Q: What does r²SCAN-D4//ωB97X-D3(BJ) give for the gas-phase ligand exchange Ir(acac)(cod) + Si2H6 → IrH(cod) + CH3C(O)CHC(CH3)OSiH2SiH3 (acac: acetylacetonate, cod: 1,5-cyclooctadiene) (remark: not checked against measurements)?
A: The 298 K enthalpy of the transition structure for elementary step 2 of 2 on the singlet PES relative to infinitely separated reactants is 71.3 kJ mol⁻¹.

Task: estimate the ωB97M-V//ωB97X-D3(BJ) result for the gas-phase formation of Nb(NH2NH)I4 and HI from NbI5 and N2H4 by protonolysis (remark: this method missed its lab check on activation energies).
Answer: 298 K enthalpy of the transition structure for elementary step 1 of 2 on the singlet PES relative to infinitely separated reactants -58.3 kJ mol⁻¹

Q: What does ωB97M-V//ωB97X-D3(BJ) give for the gas-phase reaction HfCpCl3 + Si(NH2)4 → Hf(NH2)Cl3 + Si(NH2)3(cyclo[CHCHCHCHCH]) (second reactant: a molecular model of an amino group; surface modeled: silicon nitride) (remark: not checked against measurements; another of the model's groups binds in the highest saddle, which may lie too low)?
A: The 298 K enthalpy of the transition structure for elementary step 1 of 2 on the singlet PES relative to infinitely separated reactants is 84.4 kJ mol⁻¹.

Q: What does ωB97M-V//ωB97X-D3(BJ) give for the gas-phase ligand exchange Ni(EtCp)2 + AlH3 → NiH(EtCp) + AlH2(EtCp) (remark: not checked against measurements)?
A: The enthalpy of the activated complex at 298 K relative to the separated-reactant asymptote (triplet route, elementary step 1 of 2) is -9.0 kJ mol⁻¹.

Task: estimate the ωB97M-V//ωB97X-D3(BJ) result for the gas-phase oxidative addition Ru(cod)(CO)2 + H2 → RuH2(cod)(CO)2 (cod: 1,5-cyclooctadiene) (remark: this method missed its lab check on activation energies).
Answer: 298 K enthalpy of the transition structure for elementary step 2 of 2 on the singlet PES relative to infinitely separated reactants -67.7 kJ mol⁻¹

Q: What does PBE0-D3(BJ)//ωB97X-D3(BJ) give for the gas-phase ligand exchange WH2Cp2 + Zn(C2H5)2 → WH(C2H5)Cp2 + ZnH(C2H5) (remark: not checked against measurements; part of the path wasn't followed, so the barrier may be higher)?
A: The enthalpy of the singlet transition state relative to the separated reactants at 298 K is 118.7 kJ mol⁻¹.

Q: What does PBE0-D3(BJ)//ωB97X-D3(BJ) give for the gas-phase oxidative addition IrCp(CO) + SiH4 → IrH(SiH3)Cp(CO) (remark: the same calculation in ωB97M-V missed its lab check on activation energies; part of the path wasn't followed, so the barrier may be higher; strong spin-orbit coupling is left out)?
A: The transition-state enthalpy at 298 K (relative to the separated reactants, triplet path) is -10.9 kJ/mol.

Task: estimate the ωB97M-V//ωB97X-D3(BJ) result for the gas-phase ligand exchange Co(acac)2 + BH3 → CoH(acac) + BH2OC(CH3)(CHC(CH3)(O)) (acac: acetylacetonate) (remark: not checked against measurements).
Answer: transition-state enthalpy at 298 K (relative to the separated reactants, quartet path, step 1 of 2) -80.2 kJ/mol

Task: estimate the ωB97M-V//ωB97X-D3(BJ) result for the reaction MoF5(g) + Si2H6(g) → Mo(SiH3)F4(g) + SiH3F(g) (remark: not checked against measurements; part of the path wasn't followed, so the barrier may be higher).
Answer: transition-state enthalpy at 298 K (relative to the separated reactants, doublet path) 27.4 kJ/mol

Q: What does PW6B95-D3(BJ)//ωB97X-D3(BJ) give for the gas-phase reaction Ru(cyclo[CHCHCHCHN])(EtCp) + Si(NH2)4 → Ru(EtCp)(NH2) + Si(NH2)3(cyclo[NCHCHCHCH]) (second reactant: a molecular model of an amino group; surface modeled: silicon nitride) (remark: not checked against measurements)?
A: The 298 K enthalpy of the transition structure for elementary step 1 of 2 on the singlet PES relative to infinitely separated reactants is 79.2 kJ mol⁻¹.

Task: estimate the ωB97M-V//ωB97X-D3(BJ) result for the exchange reaction SiBr4(g) + AlH(CH3)2(g) → SiHBr3(g) + Al(CH3)2Br(g) (remark: not checked against measurements).
Answer: 298 K enthalpy of the transition structure for elementary step 1 of 2 on the singlet PES relative to infinitely separated reactants -4.0 kJ mol⁻¹

Q: What does ωB97M-V//ωB97X-D3(BJ) give for the gas-phase reaction Al(CH3CH(CH3)O)(CH3)2 + HOSiH2OSiH2OH → Al(OSiH2OSiH2OH)(CH3CH(CH3)O)(CH3) + CH4 (path: direct proton transfer from the second OH; second reactant: a molecular model of a pair of neighbouring silanols; surface modeled: silica) (remark: not checked against measurements)?
A: The 298 K enthalpy of the transition structure for elementary step 2 of 2 on the singlet PES relative to infinitely separated reactants is -148.2 kJ mol⁻¹.

Task: estimate the r²SCAN-D4//ωB97X-D3(BJ) result for the exchange reaction Rh(CH2CHCH2)(CO)2(g) + BH3(g) → RhH(CO)2(g) + BH2CH2CHCH2(g) (remark: not checked against measurements).
Answer: 298 K enthalpy of the transition structure for elementary step 1 of 2 on the singlet PES relative to infinitely separated reactants -25.7 kJ mol⁻¹

Q: What does r²SCAN-D4//ωB97X-D3(BJ) give for the gas-phase ligand exchange MoO2Cl2 + AlH3 → MoH(O)2Cl + AlH2Cl (remark: not checked against measurements)?
A: The 298 K enthalpy of the transition structure for elementary step 2 of 2 on the singlet PES relative to infinitely separated reactants is -52.8 kJ mol⁻¹.

Task: estimate the PW6B95-D3(BJ)//ωB97X-D3(BJ) result for the gas-phase ligand exchange RhCl(CO)2 + AlH3 → RhH(CO)2 + AlH2Cl (remark: not checked against measurements).
Answer: 298 K enthalpy of the transition structure for elementary step 2 of 2 on the singlet PES relative to infinitely separated reactants -207.3 kJ mol⁻¹

Task: estimate the ωB97M-V//ωB97X-D3(BJ) result for the gas-phase reaction HCl + Si(NH2)4 → NH3 + SiCl(NH2)3 (second reactant: a molecular model of an amino group; surface modeled: silicon nitride) (remark: not checked against measurements).
Answer: 298 K enthalpy of the transition structure for elementary step 2 of 2 on the singlet PES relative to infinitely separated reactants -17.3 kJ mol⁻¹

Q: What does CCSD(T)//ωB97X-D3(BJ) give for the exchange reaction TaBr5(g) + AlH3(g) → TaHBr4(g) + AlH2Br(g) (remark: not checked against measurements; its basis overbinds saddles with such heavy atoms, so the barrier is probably too low)?
A: The 298 K enthalpy of the transition structure for elementary step 2 of 2 on the singlet PES relative to infinitely separated reactants is -101.6 kJ mol⁻¹.

Q: What does r²SCAN-D4//ωB97X-D3(BJ) give for the gas-phase silylation Ir(C2H4)2Cp + SiH4 → Ir(C2H4)2(SiH3) + CpH (remark: not checked against measurements)?
A: The 298 K enthalpy of the transition structure for elementary step 1 of 2 on the singlet PES relative to infinitely separated reactants is 91.5 kJ mol⁻¹.

Task: estimate the ωB97M-V//ωB97X-D3(BJ) result for the gas-phase addition WOCl4 + BH3 → WH(BH2O)Cl4 (remark: not checked against measurements).
Answer: 298 K enthalpy of the transition structure for elementary step 2 of 2 on the singlet PES relative to infinitely separated reactants -14.8 kJ mol⁻¹

Task: estimate the r²SCAN-D4//ωB97X-D3(BJ) result for the exchange reaction TiI4(g) + Al(CH3)3(g) → Ti(CH3)I3(g) + Al(CH3)2I(g) (remark: not checked against measurements; one step's saddle wasn't found in DFT).
Answer: 298 K enthalpy of the transition structure for elementary step 1 of 2 on the singlet PES relative to infinitely separated reactants 1.1 kJ mol⁻¹

Q: What does PBE0-D3(BJ)//ωB97X-D3(BJ) give for the exchange reaction IrF6(g) + SiCl4(g) → IrClF5(g) + SiCl3F(g) (remark: not checked against measurements; strong spin-orbit coupling is left out)?
A: The transition-state enthalpy at 298 K (relative to the separated reactants, quartet path, step 1 of 2) is 100.7 kJ/mol.

Q: What does PBE0-D3(BJ)//ωB97X-D3(BJ) give for the gas-phase formation of MoO2(NH2NH)Br and HBr from MoO2Br2 and N2H4 by protonolysis (remark: the same calculation in ωB97M-V missed its lab check on activation energies)?
A: The 298 K enthalpy of the transition structure for elementary step 1 of 2 on the singlet PES relative to infinitely separated reactants is -4.3 kJ mol⁻¹.

Task: estimate the PBE0-D3(BJ)//ωB97X-D3(BJ) result for the homogeneous gas reaction MoO2Cl2 + HCHO → Mo(HCOO)(OH)Cl2 (addition route) (remark: not checked against measurements).
Answer: enthalpy of the activated complex at 298 K relative to the separated-reactant asymptote (triplet route, elementary step 2 of 2) 204.2 kJ mol⁻¹

Q: What does PW6B95-D3(BJ)//ωB97X-D3(BJ) give for the gas-phase ligand exchange Ni(acac)2 + AlH3 → NiH(acac) + AlH2(acac) (acac: acetylacetonate) (remark: not checked against measurements; a ground state's spin is unsure)?
A: The enthalpy of the activated complex at 298 K relative to the separated-reactant asymptote (triplet route, elementary step 2 of 2) is -152.6 kJ mol⁻¹.